{"compound": "ScVO3", "space_group": "Pnma", "system": "(001) surface, 10.0 Å film", "method": "GAM", "net spin moment [μ_B/atom]": 0.4}
{"compound": "tetragonal Fe₂Ge", "space_group": "I4/mmm", "method": "r2SCAN+rVV10", "net spin moment [μ_B/atom]": 1.8}
{"compound": "cubic PtCo₃Al₄", "space_group": "Im3̄m", "method": "HSE", "net spin moment [μ_B/atom]": 0.4}
{"compound": "tetragonal Cs₂MnF₂Cl₄", "space_group": "I4/mmm", "method": "HISS", "net spin moment [μ_B/atom]": 0.3}